Computed values

TmPtScO₅ (C2/c, #15) / DFT (r2SCAN) (remark: 4f levels left out) / computed Eg^dir 1.23 eV
K₂LiSb₃O₉ (Pnn2, #34) / hybrid DFT (HSE06) / computed Eg^dir 4.14 eV / ρ 4.63 g/cm3
Ba₂GaO₃ (Pc, #7) / DFT (r2SCAN) / computed Eg^dir 1.64 eV
B5C2 (Pnma) / hybrid DFT (HSE06) / computed Eg^dir 3.94 eV
LiGaSi₂As₄ (I4̄, #82) / DFT (r2SCAN) / computed Eg^dir 1.26 eV
AgInO(AsO₄) (P1̄, #2) / r2SCAN+rVV10 / computed Eg^dir 0.52 eV
In₃MoO₆ (R3, #146) / HSEsol / computed Eg^dir 0.78 eV / ρ 7.31 g/cm3 / formation energy with respect to competing phases 94 meV atom⁻¹
Mg2Al2O5 (P-1) / DFT (r2SCAN) / computed Eg^dir 5.59 eV
defect chalcopyrite zinc aluminum selenide / hybrid DFT (HSE06) / computed Eg^dir 3.30 eV; vs expt.: band gap 3.68 eV (single crystal, 10 K, direct, from A exciton series limit, E||c, excitonic reflection spectra)
Cu₂MoO₅ (I4₁/a, #88) / r2SCANh / computed Eg^dir 2.53 eV / ρ 5.39 g/cm3 / formation energy with respect to competing phases 60 meV atom⁻¹
Zn₂HfSnW₂O₁₂ (P2₁2₁2, #18) / r2SCANh / computed Eg^dir 4.55 eV / computed Eg (with SOC) 4.48 eV / ρ 8.06 g/cm3 / formation energy with respect to competing phases 21 meV atom⁻¹
CsK₂LiGe₂Si₂ (Cmcm, #63) / hybrid DFT (HSE06) / computed Eg^dir 1.84 eV / computed Eg (with SOC) 1.76 eV
Gd2NbO5 (P4/n) / DFT (r2SCAN) / computed Eg^dir 0.64 eV
LiAl(CO₃)₂·10H₂O (P1̄, #2) / r2SCAN+rVV10 / computed Eg^dir 5.55 eV
ordered IrAs₀.₅P₁.₅ (P2₁, #4) / hybrid DFT (HSE06) / computed Eg^dir 2.07 eV / computed Eg (with SOC) 1.25 eV
CdAs₂ (cadmium diarsenide) (I4₁22, #98) / hybrid DFT (HSE06) / computed Eg^dir 1.50 eV / computed Eg (with SOC) 0.92 eV / ρ 5.69 g/cm3 / formation energy with respect to competing phases 6 meV atom⁻¹; vs expt.: band gap 1.0 eV (tetragonal), density 5.8 g/cm³ (directly measured)